Calculated properties

vdW-DF2 predicts that Ni_Fe (next to 6 Al and 2 Ga) in ordered FeGa0.25Al0.75 in Pmmm (1 in 16) has a density of states within about 0.4 eV of the Fermi level of 1.070 states/eV per atom, a spin polarisation near the Fermi level of -43.61 %, a net spin moment of the cell of 7.634 μB and a largest spin moment on one atom of 0.896 μB. r2SCAN+SOC predicts that He_i[0] in Sc3Ir2Cu in Cmmm (24-atom cell) has a density of states within about 0.4 eV of the Fermi level of 0.439 states/eV per atom. PBEsol predicts that Sc4Ir3 in R-3m has a density of states within about 0.4 eV of the Fermi level of 0.498 states/eV per atom. PBEsol gives a vanadium-on-Ti substitution (next to 6 Al and 8 Ti) in Ti3Al2 in R-3m (1 in 21) a density of states within about 0.4 eV of the Fermi level of 0.965 states/eV per atom, a spin polarisation near the Fermi level of -1.86 %, a net spin moment of the cell of 5.188 μB and a largest spin moment on one atom of 0.836 μB.